According to rMS-RPBEl, TaNb2Mo5 in I4/mmm, no. 139 (remark: doubtful: it includes the strain energy of another functional's geometry) has an energy of formation of -0.13 eV per atom.
According to LDA, Rb2TiCl4Br2 in I4/mmm (remark: doubtful: it includes the strain energy of another functional's geometry) has an energy of formation of -1.93 eV per atom.
At the BLYP level, NbPd2 in Immm, no. 71 (remark: doubtful: it includes the strain energy of another functional's geometry) shows an energy of formation of -0.37 eV per atom.
At the r2SCAN+rVV10 level, Ca6Cu2N4SO in I4/mmm (remark: doubtful: it includes the strain energy of another functional's geometry) shows an energy of formation of -1.25 eV per atom.
At the BEEF-vdW level, BaGa2Ge2 in P-3m1 (remark: doubtful: it includes the strain energy of another functional's geometry) shows an energy of formation of -0.33 eV per atom.
According to PBEsol, Ti4Zr2CoRh5 in I4/mmm, no. 139 has an energy of formation of -0.71 eV per atom.
At the r²SCAN level, ordered Ba0.2Ca0.8Te in C2/m, no. 12 shows an energy of formation of -1.94 eV per atom.
According to HSE06, ordered Cs0.25Rb0.25K0.5CaSb in I4mm, no. 107 has an energy of formation of -0.90 eV per atom.
According to r²SCAN, Ni4Au3In2 in C2/m, no. 12 has an energy of formation of -0.04 eV per atom.
According to HSE06, Ir2Co2NiAl5 in P2/m, no. 10 (remark: doubtful: it includes the strain energy of another functional's geometry) has an energy of formation of -0.77 eV per atom.
At the HSE06 level, CaIrAl6 in P4/mmm, no. 123 (remark: doubtful: it includes the strain energy of another functional's geometry) shows an energy of formation of -0.49 eV per atom.
At the rVV10 level, Fe3GaAl in R-3m, no. 166 (remark: doubtful: it includes the strain energy of another functional's geometry) shows an energy of formation of -0.11 eV per atom.
At the MACE-MPA-0 (machine-learned potential) level, Co7NiCu4 in P3m1, no. 156 shows an energy of formation of 0.04 eV per atom.
According to r²SCAN, Cs5AuBr4 in I4/mmm, no. 139 has an energy of formation of -1.75 eV per atom.
According to r2SCAN+D3(BJ), Hg2SiS4 in I-42m, no. 121 (remark: doubtful: it includes the strain energy of another functional's geometry) has an energy of formation of -0.50 eV per atom.
At the PBEsol level, Fe2CoNi2 in R-3m, no. 166 shows an energy of formation of 0.03 eV per atom.
At the SCAN level, ordered Al0.75Ga0.25SF in P3m1, no. 156 (remark: doubtful: it includes the strain energy of another functional's geometry) shows an energy of formation of -2.08 eV per atom.
According to optB88-vdW, hexagonal BaFeO3 (remark: doubtful: it includes the strain energy of another functional's geometry) has an energy of formation of -2.31 eV per atom.
According to PBEsol, Sc3Bi2Te in C2/c, no. 15 has an energy of formation of -0.89 eV per atom.
At the SevenNet-0 (machine-learned potential) level, Y3IrO7 in Cmcm shows an energy of formation of -2.69 eV per atom.
At the HSE06 level, Sr2PdSn3 in Fmmm, no. 69 shows an energy of formation of -0.71 eV per atom.
According to TPSS, In2GaBNP3 in P1 (remark: doubtful: it includes the strain energy of another functional's geometry) has an energy of formation of -0.12 eV per atom.
At the r2SCAN-L level, Hf2Ta2V3C7 in R3m, no. 160 (remark: doubtful: it includes the strain energy of another functional's geometry) shows an energy of formation of -0.71 eV per atom.
According to HSE06, BaMgCu2 in R-3m, no. 166 (remark: doubtful: it includes the strain energy of another functional's geometry) has an energy of formation of -0.07 eV per atom.